* clean (110) surface of InP following HF adsorption to a coverage of 8.2 molecules/nm², 1.47 nm² cell: r²SCAN+rVV10 (remark: a rebuilt layer, which a real surface needn't reach; from a provisional projection) average In-P back-bond ICOHP before surface modification (bonds that stay intact, surface In that receives 1 added F) -4.35 eV, mean ICOHP of the intact In–P back bonds after modification, for surface In bonded to 1 added F -4.60 eV